{"formula": "Y4CuZn", "sg": "P4/mmm", "case": "on the lattice of Y4AgZn", "xc": "HSE06", "remark": "without LO-TO splitting", "top optical phonon [cm⁻¹]": 147}
{"formula": "stannite Cu2HgSnSe4", "sg": "I-42m", "case": "+3% shear deformation between [001] and [110]", "xc": "PET-MAD-S 1.6+D3(BJ) (machine-learned potential)", "remark": "without LO-TO splitting", "top optical phonon [cm⁻¹]": 226}
{"formula": "CdZn2Te3", "sg": "Cc", "xc": "SevenNet-l3i5+D3(BJ) (machine-learned potential)", "remark": "without LO-TO splitting", "top optical phonon [cm⁻¹]": 194}
{"formula": "Sn4HfS4Se6", "sg": "P3m1", "case": "lattice fixed to that of Sn4GeS4Se6", "xc": "r2SCAN+D3(BJ)", "remark": "without LO-TO splitting", "top optical phonon [cm⁻¹]": 339}